Computed values

Q: What does r²SCAN+rVV10 give for BaCoON [P31]?
A: The theoretical density is 5.77 g/cm3, the signed distance to the hull of all other phases (positive above) is 183 meV atom⁻¹ and the cohesive energy Ec is 4.96 eV/atom.

Q: What does r²SCAN give for B₂AsP [No. 33]?
A: The theoretical density is 4.19 g/cm3, the signed distance to the hull of all other phases (positive above) is 28 meV atom⁻¹ and the cohesive energy Ec is 4.94 eV/atom.

Q: What does r²SCAN+rVV10 give for InTlI₂ [No. 166]?
A: The theoretical density is 5.74 g/cm3, the signed distance to the hull of all other phases (positive above) is 42 meV atom⁻¹ and the cohesive energy Ec is 2.56 eV/atom.

Task: estimate the r²SCAN+rVV10 result for U₃BaK₄O₁₂ [No. 229].
Answer: modulus of rigidity 34 GPa and Young's modulus (Y) 91 GPa